Calculated properties

tetragonal ZnCu2 (I4/mmm), +1% isotropic strain within the (001) plane / DFT (PBE) / lattice parameter along the a axis 2.968 Å / cell length c 8.665 Å / ρ_calc 8.377 g/cc / ⟨dNN⟩ 2.539 Å / minimum first-shell coordination distance d_min of Zn 2.556 Å / maximum distance from Zn to its first-shell neighbors 2.556 Å
triclinic LuAgV4O12 (P-1), -1% isotropic strain within the (001) plane / DFT (PBEsol) / E(ε) − E(0) 0.721 meV atom⁻¹ / half-trace of the in-plane stress tensor (compression negative) -0.740 GPa
monoclinic RhCu2Al (P2/m), lattice parameters set to NiCu2Al values / DFT (PBE) / electronic density of states near the Fermi level (within about 0.2 eV) 0.404 states/eV per atom / mean carrier speed at the Fermi energy 5.442 10⁵ m/s
trigonal MgSnN2 (P3m1), lattice parameters set to MgGeN2 values / DFT (PBE) / bulk elastic modulus 218 GPa
LuCdSn (F-43m) / SevenNet-0 (machine-learned potential) / lowest ω_opt(Γ) (< 0 if imaginary) 93.93 cm^-1
Ti2Co2GeSi (P-6), +3% uniaxial strain along [0001], other dimensions held / DFT (PBEsol) / electronic density of states near the Fermi level (within about 0.4 eV) 0.761 states/eV per atom / E(ε) − E(0) 9.894 meV atom⁻¹ / uniaxial stress (+ tensile, − compressive) 8.284 GPa
FeCo2NiB2 (Cm) / PET-OMat-S (machine-learned potential) / bulk elastic modulus 254 GPa
MgGaAlSe4 (I-4), at 2 GPa / AM05 / V/N 24.2 Å3/atom
monoclinic NbMo3S4Se4 (Pm) / DFT (r2SCAN) (remark: doubtful: it includes the strain energy of another functional's geometry) / formation energy per atom -0.89 eV per atom
orthorhombic Ga3Al2NSb4 (Imm2) / PET-OMAD-S (machine-learned potential) (remark: without LO-TO splitting) / top zone-centre optical mode 373 cm^-1
orthorhombic FePI (Pmn21) / DFT (PBEsol) / calculated band-gap energy 0.34 eV
cubic BaSrCr2O6 (Fm-3m), +1% isotropic strain within the (001) plane / DFT (PBE) / net spin moment 0.00 μB/atom